crystal	system	functional	remark	result
nitrogen vacancy with an added fluorine atom near the interface of Si3N4 deposited on the polar faces of GaN	3.9 Å into the GaN from interface 1, the Ga face, (0001), of GaN against Si3N4	TASK	one site in one model; the same calculation in HSE06 missed its lab check	energy of the +2/0 transition level relative to the valence-band edge of GaN 2.24 eV
V_N + F near the Al2O3/GaN(0001) interface	0.9 Å into the GaN from interface 2, the N face, (000-1), of GaN against Al2O3	r²SCAN	one site in one model; one charge is only metastable; the same calculation in HSE06 missed its lab check	energy of the +2/+1 transition level relative to the valence-band edge of GaN 2.58 eV
N-vacancy defect near the interface between SiO2 and GaN(1-100)	1.8 Å into the GaN from interface 2, at a site bonded to 4 Ga	HSE	one site in one model; the defect moves or rebonds away from this site; a charge may be bound only by the small cell; this method missed its lab check	energy of the +3/+1 transition level relative to the valence-band edge of GaN 1.11 eV; (+3/+1) charge transition level below the CBM of GaN 2.10 eV; trap energy ET − EV for the +3/+1 transition, with respect to the a-SiO2 valence band 2.38 eV; depth of the (+3/+1) defect level below the conduction band edge of amorphous SiO2 5.09 eV
interstitial oxygen close to the interface between HfO2 and GaN(0001)	0.5 Å into the GaN from interface 1, the Ga face, (0001), of GaN against HfO2, bonded to 4 Ga at charge +1, bonded to 1 Ga + 1 Hf + 1 N at charge 0	HSE	one site in one model; includes a wider rearrangement of the stack; the defect moves or rebonds away from this site; its depth differs with its charge; this method missed its lab check	energy of the +1/0 transition level relative to the valence-band edge of GaN 1.42 eV; (+1/0) charge transition level below the CBM of GaN 1.79 eV; trap energy ET − EV for the +1/0 transition, with respect to the a-HfO2 valence band 2.47 eV; depth of the (+1/0) defect level below the conduction band edge of amorphous HfO2 3.08 eV